Simulation summary

monoclinic C₁₀H₁₃ClN₄O (space group Cc); r2SCAN+SOC; r2SCAN gap with the coupling: 3.20 eV
orthorhombic Tl₂SeOF₄ (space group Cmcm); r2SCAN+SOC; r2SCAN gap with the coupling: 3.61 eV
triclinic C₂₀H₁₂ClO₂PS (space group P1̄); r2SCAN+SOC; r2SCAN gap with the coupling: 2.78 eV
monoclinic Al₂SnBr₈ (space group C2/m); r2SCAN+SOC; r2SCAN gap with the coupling: 3.26 eV